Computed values

With DFT-PBEsol, we obtain for monoclinic Y2TaNbO8 [C2, monoclinic] (+0.75% uniaxial strain along [001]) a longest distance from O to its first shell of neighbours of 1.939 Å and a mean transverse strain of -0.220 %.

Calculations on monoclinic Bi4O4SeTe [C2/m, monoclinic] (-1.5% uniaxial strain along [001]) with DFT-PBE yield a longest distance from O to its first shell of neighbours of 2.365 Å and a mean transverse strain of 0.484 %.

With DFT-PBE, we obtain for orthorhombic Hf3ZrO8 [Amm2, orthorhombic] (-0.8% biaxial strain in the (001) plane) a longest distance from O to its first shell of neighbours of 2.071 Å and a strain normal to the (001) plane of 0.351 %.

With DFT-PBEsol, we obtain for orthorhombic Sr2HfTiO6 [Amm2, orthorhombic] (-0.8% biaxial strain in the (001) plane) a longest distance from O to its first shell of neighbours of 2.048 Å and a strain normal to the (001) plane of 0.630 %.

Calculations on monoclinic LaLuTa2O8 [C2, monoclinic] (+1% biaxial strain in the (001) plane) with DFT-PBE yield a longest distance from O to its first shell of neighbours of 1.956 Å and a strain normal to the (001) plane of -0.903 %.

Calculations on orthorhombic W2MoO9 [Cmmm, orthorhombic] (-3% biaxial strain in the (100) plane) with DFT-PBEsol yield a longest distance from O to its first shell of neighbours of 1.916 Å and a strain normal to the (100) plane of 1.001 %.

With DFT-PBEsol, we obtain for orthorhombic YVO3 [Imma, orthorhombic] (+2% uniaxial strain along [010]) a longest distance from O to its first shell of neighbours of 2.195 Å and a mean transverse strain of -0.510 %.

With DFT-PBE, we obtain for monoclinic ZrO2 [P21/c] (+2.25% biaxial strain in the (001) plane) a longest distance from O to its first shell of neighbours of 2.345 Å and a strain normal to the (001) plane of -1.868 %.

Calculations on monoclinic MgCd4O5 [Cm, monoclinic] (-1% uniaxial strain along [010]) with DFT-PBEsol yield a longest distance from O to its first shell of neighbours of 2.193 Å and a mean transverse strain of 0.390 %.

With DFT (LDA), we obtain for titanium(IV) oxide-II [Pbcn, orthorhombic] (+0.5% uniaxial strain along [001]) a longest distance from O to its first shell of neighbours of 2.052 Å and a mean transverse strain of -0.160 %.

Calculations on sinoite (disilicon dinitride oxide) (+3.6% biaxial strain in the (010) plane) with DFT-PBEsol yield a longest distance from O to its first shell of neighbours of 1.655 Å and a strain normal to the (010) plane of -1.841 %.

With DFT-PBEsol, we obtain for monoclinic GaAlO3 [Cm, monoclinic] (-2.4% biaxial strain in the (100) plane) a longest distance from O to its first shell of neighbours of 2.044 Å and a strain normal to the (100) plane of 2.839 %.

Calculations on MgZnO2 [Ima2] (+1.5% uniaxial strain along [010]) with DFT-PBEsol yield a longest distance from O to its first shell of neighbours of 1.994 Å and a mean transverse strain of -0.535 %.

With DFT-PBE, we obtain for monoclinic silicon(IV) oxide [C2, monoclinic] (-1% biaxial strain in the (001) plane) a longest distance from O to its first shell of neighbours of 1.650 Å and a strain normal to the (001) plane of 0.745 %.

With DFT-PBEsol, we obtain for alpha-divanadium pentoxide a longest distance from O to its first shell of neighbours of 2.024 Å.

With DFT-PBE, we obtain for monoclinic GeSi2O6 [C2, monoclinic] (remark: doubtful) a longest distance from O to its first shell of neighbours of 1.769 Å.

With DFT-PBEsol, we obtain for orthorhombic BaSrZrTiO6 [Pmm2, orthorhombic] a longest distance from O to its first shell of neighbours of 2.108 Å.

With DFT-PBEsol, we obtain for monoclinic zinc tin trioxide [C2/m, monoclinic] (+2% uniaxial strain along [010]) a longest distance from O to its first shell of neighbours of 2.221 Å and a mean transverse strain of -0.642 %.

With DFT-PBE, we obtain for Li2HfWO6 [C2] (-1.6% uniaxial strain along [001]) a longest distance from O to its first shell of neighbours of 2.180 Å and a mean transverse strain of -0.078 %.

Calculations on CdSn5O6 [Pmm2] with PBE+D3(BJ) yield a longest distance from O to its first shell of neighbours of 2.774 Å.

With DFT-PBE, we obtain for Cr3SiO8 [Pmmm] (+1.6% uniaxial strain along [001]) a longest distance from O to its first shell of neighbours of 2.016 Å and a mean transverse strain of -0.170 %.

With DFT-PBE, we obtain for Zr11VO24 [Pmm2] (+2% biaxial strain in the (001) plane) a longest distance from O to its first shell of neighbours of 2.703 Å and a strain normal to the (001) plane of -1.179 %.

Calculations on In3Cu5O4 [C2] (+1% biaxial strain in the (001) plane) with DFT-r2SCAN yield a longest distance from O to its first shell of neighbours of 1.880 Å and a strain normal to the (001) plane of -1.493 %.

Calculations on monoclinic Ni3GeO4 [Cm, monoclinic] (+1% uniaxial strain along [001]) with rev-vdW-DF2 yield a longest distance from O to its first shell of neighbours of 2.316 Å and a mean transverse strain of -0.316 %.